Compound, Symmetry, Case, Method, Remark, Result
Np2Pd2In, P4/mbm, "Ga substituting for In, 1 in 6", BEEF-vdW, "not the ground state; doubtful: the cells may be in different spin or electronic states, so their differences needn't come from the stated change", density of states within about 0.4 eV of the Fermi level 1.919 states/eV per atom; spin polarisation near the Fermi level 68.42 %; net spin moment of the cell 48.39 μB
hexagonal tungsten molybdenum carbide (W2Mo5C7), P-6m2, "Ta substitutional on Mo (site 1 of 3), x_Ta = 6.67%", MGGAC, -, density of states within about 0.4 eV of the Fermi level 0.213 states/eV per atom
orthorhombic strontium aluminum silicide (Sr3Al2Si2), Immm, -, r2SCAN meta-GGA, -, density of states within about 0.4 eV of the Fermi level 0.287 states/eV per atom
monoclinic Zr5C3Sn2, C2/m, "S substitutional on C (site 2 of 2), substituted fraction x = 1/9", DFT-LDA, -, density of states within about 0.4 eV of the Fermi level 0.380 states/eV per atom
trigonal Sn3ZrS5Te3, P3m1, -, r2SCAN+SOC, -, density of states within about 0.4 eV of the Fermi level 0.210 states/eV per atom
TiMo2SiC4, P3m1, "neutral O interstitial, 32-atom cell", r2SCAN+D3(BJ)-ATM, -, density of states within about 0.4 eV of the Fermi level 0.258 states/eV per atom
tetragonal scandium sulfide (Sc2S), P4/nmm, -, r2SCAN+D3(BJ), -, density of states within about 0.4 eV of the Fermi level 0.684 states/eV per atom
rhombohedral intermetallic Y4Zn3Ga, R-3m, -, r2SCAN+rVV10, -, density of states within about 0.4 eV of the Fermi level 0.703 states/eV per atom
tetragonal intermetallic Mg2Au9Ag, P4/mmm, "neutral interstitial Ag, cell size N_atoms = 48", r2SCAN meta-GGA, -, density of states within about 0.4 eV of the Fermi level 0.277 states/eV per atom
Y2Pd5Ag, I4/mmm, "Mg substituting for Ag, 1 in 4", DFT (PBEsol), doubtful, density of states within about 0.4 eV of the Fermi level 0.153 states/eV per atom
A15 Nb3Pt, Pm-3n, -, r2SCAN meta-GGA, doubtful, density of states within about 0.4 eV of the Fermi level 1.068 states/eV per atom
orthorhombic strontium silver copper phosphide (Sr2AgCu3P4), C222, "Au substitutional on Cu (5-fold site), substituted fraction x = 1/9", DFT (PBEsol), -, density of states within about 0.4 eV of the Fermi level 0.331 states/eV per atom
monoclinic Ni4Mn4Pd4CoFe3, P2/m, -, HSE06 hybrid DFT, -, density of states within about 0.4 eV of the Fermi level 0.345 states/eV per atom; spin polarisation near the Fermi level -38.56 %; largest spin moment on one atom 3.838 μB
HfRu2Si2, I4/mmm, -, DFT (PBEsol), -, density of states within about 0.4 eV of the Fermi level 0.412 states/eV per atom
orthorhombic intermetallic SrPtCuAl5, Imm2, "neutral interstitial Al, cell size N_atoms = 32", vdW-DF3-opt1, -, density of states within about 0.4 eV of the Fermi level 0.302 states/eV per atom
hexagonal zirconium bismuth arsenide (Zr2BiAs), P63/mmc, -, HSEsol, -, density of states within about 0.4 eV of the Fermi level 0.241 states/eV per atom
monoclinic Sc5CCl8, C2/m, -, r2SCAN+SOC, -, density of states within about 0.4 eV of the Fermi level 0.339 states/eV per atom
ScMnRh2, P4/mmm, "Zr substituting for Sc, 1 in 8", r2SCAN meta-GGA, -, density of states within about 0.4 eV of the Fermi level 0.402 states/eV per atom; spin polarisation near the Fermi level 29.44 %; net spin moment of the cell 35.91 μB; largest spin moment on one atom 4.061 μB
rhombohedral hafnium titanium nitride (Hf6TiN7), R-3m, "Zr substitutional on Hf (site 1 of 3), x_Zr = 16.7%", DFT (PBEsol), -, density of states within about 0.4 eV of the Fermi level 0.318 states/eV per atom
monoclinic TiHfNb4Ta4C10, P2/m, -, DFT-LDA, -, density of states within about 0.4 eV of the Fermi level 0.311 states/eV per atom
C15 Cr2Nb, Fd-3m, "Sr substitutional on Nb, substituted fraction x = 1/8", HISS, -, density of states within about 0.4 eV of the Fermi level 0.481 states/eV per atom
tetragonal intermetallic TaMo2, I4/mmm, "neutral Ta-on-Mo antisite defect, cell size N_atoms = 27", MVS, -, density of states within about 0.4 eV of the Fermi level 0.498 states/eV per atom
monoclinic WPO4F, C2/c, -, BEEF-vdW, -, density of states within about 0.4 eV of the Fermi level 0.710 states/eV per atom
tetragonal zirconium copper arsenide (Zr4CuAs), P4/mcc, "Au substitutional on Cu, substituted fraction x = 1/4", HSE06 hybrid DFT, -, density of states within about 0.4 eV of the Fermi level 0.661 states/eV per atom
rhombohedral barium platinum silicide (Ba2PtSi), R3m, -, HSE06 hybrid DFT, -, density of states within about 0.4 eV of the Fermi level 0.603 states/eV per atom
trigonal titanium hafnium tantalum selenide (TiHfTaSe6), P3m1, "neutral interstitial Ta, cell size N_atoms = 36", r2SCAN+D3(BJ), -, density of states within about 0.4 eV of the Fermi level 0.409 states/eV per atom
triclinic silver copper oxide (AgCu2O4), P-1, -, v2-sregTM, -, density of states within about 0.4 eV of the Fermi level 0.437 states/eV per atom
YZr3N4, Pm-3m, "neutral C interstitial, 32-atom cell", optB88-vdW, -, density of states within about 0.4 eV of the Fermi level 0.262 states/eV per atom
rhombohedral tin telluride (Sn3Te4), R-3m, "Bi substitutional on Sn (site 2 of 2), substituted fraction x = 1/12", HSE06 hybrid DFT, -, density of states within about 0.4 eV of the Fermi level 0.421 states/eV per atom
2H-NbS2, P63/mmc, -, MS-B86bl, "doubtful: the cells may differ in a second way, such as a distortion that only some of them made, so their differences needn't come from the stated change", density of states within about 0.4 eV of the Fermi level 0.696 states/eV per atom
trigonal ZrHf3Se3Te5, P3m1, "I substitutional on Te (site 1 of 5), substituted fraction x = 1/20", HSE06+D3(BJ), -, density of states within about 0.4 eV of the Fermi level 0.192 states/eV per atom
rutile VO2, -, -, r2SCAN+rVV10, -, density of states within about 0.4 eV of the Fermi level 0.465 states/eV per atom; spin polarisation near the Fermi level 99.57 %; largest spin moment on one atom 1.113 μB